We ran PBEsol on HfSc₂Au (P4/mmm) and found that its density of states within about 0.2 eV of the Fermi level is 0.973 states/eV per atom, its mean Fermi velocity is 3.072 10⁵ m/s, its shear modulus (Hill average) is 37.38 GPa, its Young's modulus (Hill average) is 98.89 GPa, its elastic constant C11 is 149.9 GPa and its elastic constant C12 is 51.23 GPa.

When MgHf₃C₄ (Pm3̄m) is calculated with r²SCAN, the density of states within about 0.2 eV of the Fermi level is 0.582 states/eV per atom.

We ran PBEsol on Ru₂Ni₃ (C2/m) and found that its lattice constant a is 4.482 Å, its lattice constant b is 2.587 Å, its lattice constant c is 10.31 Å, its density is 10.62 g/cm³, its mean distance to the nearest neighbour is 2.498 Å and its mean distance from Ni to its 12 nearest neighbours is 2.539 Å.

We ran r²SCAN on Ta₆NiPt₃ (Amm2) (+1.5% equibiaxial strain in (100)) and found that its density of states within about 0.2 eV of the Fermi level is 0.758 states/eV per atom, its energy relative to the unstrained cell is 8.475 meV/atom and its mean in-plane stress, positive in tension is 5.277 GPa.

We ran WC on NiAl₂ (Pnnm) (keeping the NiSi₂ lattice) and found that its calculated band gap is 0.00 eV.

When SrMgAgBi (F4̄3m) is calculated with vdW-DF3-opt1, the volume is 26.4 Å³/atom.

When VCu7 (Fm-3m) is calculated with r²SCAN, the calculated band gap is 0.00 eV.

When MgZn₃S₂Se₂ (R3m) ([0001] axis strained uniaxially by +1%) is calculated with GW (G0W0@r2SCAN), the calculated smallest direct gap is 2.872 eV.